Simulation summary

Crystal, Symmetry, System, Functional, net spin moment [μ_B/atom]
Fe2Co3Ni3, P-4m2, -2.4% biaxial strain in the (001) plane, revPBE, 1.50